ωB97X-D3(BJ) run on gaseous TaOCl2⁻, singlet, anion of: dichlorooxotantalum finished: mode 1 harmonic frequency (6 modes sorted low to high) = 89 cm^-1, mode 2 harmonic frequency (6 modes sorted low to high) = 96 cm^-1, mode 3 harmonic frequency (6 modes sorted low to high) = 208 cm^-1, mode 4 harmonic frequency (6 modes sorted low to high) = 338 cm^-1, mode 5 harmonic frequency (6 modes sorted low to high) = 363 cm^-1, mode 6 harmonic frequency (6 modes sorted low to high) = 988 cm^-1
PBE0-D3(BJ)//ωB97X-D3(BJ) run on gas-phase protolysis Cu(iPr-amd) + HI → CuI + HiPr-amd, HiPr-amd: N,N'-diisopropylacetamidine, iPr-amd: N,N'-diisopropylacetamidinate (remark: the same calculation in ωB97M-V missed its lab check on transition metals' reaction enthalpies) finished: reaction enthalpy ΔHr (298 K) = -116.2 kJ mol⁻¹
rev-vdW-DF2 run on 5-atom Cu cluster on H-covered Si(100)-(2×1), each dimer atom bearing one H, lowest-energy structure found, unreacted with the surface (remark: the same calculation in r2SCAN+rVV10 missed its lab check; rests on an intact structure that is metastable against reacting with the surface) finished: formation energy per atom with respect to bulk metal = 1.17 eV, average binding energy per atom of the supported cluster, free-atom reference (positive = bound) = 2.43 eV, fragmentation energy into adsorbed clusters of 3 and 2 atoms = 1.08 eV
CCSD(T)//ωB97X-D3(BJ) run on Al(NH2) → Al + NH2 (gas phase) (remark: not checked against measurements) finished: energy required to break the bond at T = 0 K = 4.37 eV
DD-r2SCAN run on InGaZnO4 (P2/m), Ir on Ga's site, with its cations ordered, net spin 1 μB at charge +3 and 0 μB at charge +2 (remark: such barriers missed their lab check, and real ones can be far lower) finished: Eb,n (classical, CC diagram, q = +3 before capture) = 1.82 eV, Marcus barrier height for electron trapping at the defect with charge +3 = 2.12 eV, classical hole-capture energy barrier from the crossing of the configuration-coordinate curves, initial charge +2 = 0.03 eV, nonradiative hole capture barrier in the Marcus approximation, charge state +2 before capture = 0.03 eV
r2SCAN with half a core hole run on amorphous In-Ga-Zn oxide (In:Ga:Zn = 1:1:4), O atom (neighbours Ga at 1.91 Å (which has 4 O), Ga at 1.91 Å (4 O), Zn at 2.08 Å (4 O), In at 2.31 Å (5 O)), defect-free, quenched sample 2, 1 eV broadening, energy scale calibrated to ZnO's measured peak (remark: not checked against measurements; a learned potential made the glass) finished: σ_peak of the O K-edge absorption (single peak) = 1.64 Mb
r2SCAN+rVV10 on r2SCAN geometries run on interstitial Zn impurity in hydrogenated silicon nitride dielectric (amorphous SiN:H, [H] = 20 at.%), q = +2, midgap Fermi level, mean over the most stable site in each supercell (remark: not checked against measurements; the glass is a bond-switching model; the guest binds to a flaw of the glass in some cells) finished: heat of solution relative to bulk Zn = 2.10 eV, E_sol (ref. free Zn atom) = 0.42 eV
rev-vdW-DF2 run on Mo(110) (clean surface), ordered monolayer of the amine C8H19N (R-NH2 → RNH2*, R = octyl), 4.77 molecules/nm², 1 per cell (remark: this kind of calculation missed its lab check) finished: SAM thickness (uncoated surface's top atom to molecules' top atom, H atoms excluded) = 11.2 Å
r2SCAN+rVV10 run on Ru(0001) + 8.9 F nm⁻² (terrace), etch step *RuF3 + *F → RuF4(g) (the Ru is an adatom, and takes F from the terrace), lateral cell area of 1.01 nm² (remark: not checked against measurements; the open-shell product is less sure) finished: reaction energy including product desorption = 2.79 eV
r2SCAN on HSE06 geometries run on β-N4Si3, Fe substitutional on Si, charge 0, spin 2, about Cs symmetry, nucleus: N with 2 Si at 1.73 to 1.74 Å and 1 Fe at 1.81 Å, 1.81 Å from the atom with the most spin (remark: the ground state is unsure) finished: spin-up minus spin-down electron count in the atom's Voronoi cell = 0.048 electrons
LDA on r2SCAN+rVV10 geometries run on a shorted capacitor of polar (Pca21) HfO2 (001) between SrO-ended SrVO3(001) electrodes, 8 cation planes thick, cubic perovskite SrVO3 strained to fit the film, abrupt single-domain model, polarization counted from cubic fluorite (remark: the same calculation in r2SCAN+rVV10 missed its lab check; the electrode is strained by up to 7.2%; sensitive to spin; includes any change in the interface's bonding) finished: change in electron barrier height on polarisation reversal (pointing away from the electrode minus towards it) = -0.50 eV
r2SCAN+rVV10 run on a (100) superlattice of rutile TiO2 and SiO2, 5 and 1 cation planes in turn, stress-free, space group P2/m (remark: not checked against measurements) finished: normalised weight w_O at the valence band edge = 0.99, Ti character of the CBM = 0.93, O character of the CBM = 0.06
LC-ωPBE run on SiO2 on Si0.75Ge0.25(001) strained to Si, Si dangling bond (backed by two Si and one Ge, a model of the Pb1 centre) near the interface, 1.0 Å into the Si0.75Ge0.25 from interface 1, total charge 0, reaction: Si• + HF → Si-F + H (remark: one path at one site in one model; an end point may not be fully relaxed; the path dips below its start; not checked against measurements) finished: EIS relative to neutral DB + HF(g) = -0.08 eV
B2GP-PLYP-D3(BJ)//ωB97X-D3(BJ) run on gas-phase dissociation SnH2(NMe2) → SnH2 + NMe2 (remark: not checked against measurements) finished: energy required to break the bond at T = 0 K = 1.64 eV
r2SCAN with spin–orbit coupling + Boltzmann transport with a constant mean free path run on monoclinic CuHf4Si4 (No. 12), structure optimized with r2SCAN, axes chosen so that a > c > b (remark: the same calculation in r2SCAN missed its lab check) finished: low-field ordinary Hall constant at 295 K, averaged over field directions (positive if hole-like) = 6.64 ×10⁻¹⁰ m³/C
HSE06-D3(BJ) on r2SCAN+rVV10 geometries run on 5-layer stack of WSe2 in AbA CaC AcA CaC AcA stacking, stacking listed bottom to top, anions in uppercase (remark: not checked against measurements) finished: potential step ΔV (upper minus lower vacuum) = 44.9 mV, out-of-plane dipole moment per unit area P_2D (positive upward) = 0.398 pC/m
ωB97M-V//ωB97X-D3(BJ) run on gaseous N(OH)⁻, anion of: hydroxonitrogen (remark: more diffuse functions might bind the anion more; the ion is at best metastable) finished: ground-state 2S + 1 value = 2
r2SCAN ΔSCF on r2SCAN+rVV10 geometries run on amorphous Al2O3 with 7.2 OH per nm², C atom (bonded to H and 2 C) of intact adsorbed hexafluoroacetylacetone (enol), coverage 0.90 per nm² (remark: not checked against measurements; one small patch, and a learned potential made the glass; the surface is metastable, as it has a lower form) finished: initial-state part of the C 1s shift (relative to C bonded to H and 2 C in gaseous Hhfac) = -0.28 eV
DFT (PBEsol) run on Sb on the Si site at the (113) twin boundary in C54 TiSi2, areal solute density 1/0.72 nm⁻², indices referred to a cell with a < b < c (remark: not checked against measurements; the fracture surfaces are metastable) finished: Rice-Wang change in work of separation per solute atom, solute at its most stable site on either fracture surface (negative if embrittling) = -1.16 eV
r2SCAN+rVV10//rev-vdW-DF2 run on reaction RhO(MeCp)* → Rh(MeCp)* + O* on Rh(211) (remark: the same calculation in rev-vdW-DF2 missed its lab check; the slab's lower magnetic state isn't used) finished: activation energy (Ea) relative to the adsorbed reactant state = 0.10 eV
r2SCAN ΔSCF on r2SCAN+rVV10 geometries run on aminated monoclinic HfO2(001), with 3.8 bridging NH2 and 3.8 bridging OH per nm², C atom (bonded to 3 H and C) of intact adsorbed acetic acid, coverage 0.95 per nm² (remark: not checked against measurements; the surface is metastable, as it has a lower form; at best metastable, as a reacted form is lower; a bond of the surface opens) finished: C 1s BE shift (reference: C attached to C and 3 H in AcOH vapor) = -1.86 eV, initial-state C 1s CLS vs. C with 3 H and one C as nearest neighbors in AcOH vapor = -0.46 eV, ΔBE_final-state(C 1s) vs. C bonded to 3 H and C in AcOH(g) = -1.40 eV
r2SCAN+rVV10//rev-vdW-DF2 run on AlH(CH3)Cl* → AlH(CH3)* + Cl* on Al/Co-terminated CoAl(110) (remark: this method puts whole depositions too far uphill; the slab's lower magnetic state isn't used) finished: ΔEr (each adsorbed species calculated separately) = -0.51 eV
LC-ωPBE-D3(BJ)/SMD//B3LYP-D4 with no outer waters run on aqueous half-reaction [MnO3(OH)] + H⁺ + e⁻ ⇌ [MnO2(OH)2] (remark: the same calculation in ωB97M-V/SMD missed its lab check; the method's mean absolute error on like measurements is 0.44 V) finished: standard half-cell reduction potential versus SHE = 1.96 V
transition-state theory with Eckart tunneling on PBE0-D3(BJ)//ωB97X-D3(BJ) run on gas-phase reaction Si(CH3)3(OCH3) + cyclo[OSiH2OSiH2OSiH2] → Si(CH3)3(OSiH2OSiH2OSiH2OCH3), second reactant: a molecular model of a siloxane ring of three Si; surface modeled: silica (remark: not checked against measurements) finished: log10 of the high-pressure-limit rate constant (cm³ molecule⁻¹ s⁻¹) at 100 °C = -29.8, log10 of the high-pressure-limit rate constant (cm³ molecule⁻¹ s⁻¹) at 200 °C = -27.0, log10 of the high-pressure-limit rate constant (cm³ molecule⁻¹ s⁻¹) at 300 °C = -25.0, log10 of the high-pressure-limit rate constant (cm³ molecule⁻¹ s⁻¹) at 400 °C = -23.7